Simulation summary

Q: What does HSE06 on r2SCAN geometries give for an O atom (bonded to 2 Ga and 1 Zn; 3.49 Å from the defect) at an O vacancy (charge +2; the missing O was bonded to 1 In and 2 Zn; nearest metals In at 2.2 Å, Zn at 2.4 Å, Zn at 2.5 Å, Ga at 2.7 Å and Ga at 2.8 Å) in amorphous InGaZnO4 (remark: such values missed their lab check; a learned potential made the glass)?
A: The quadrupole coupling C_Q of ¹⁷O is 6.51 MHz.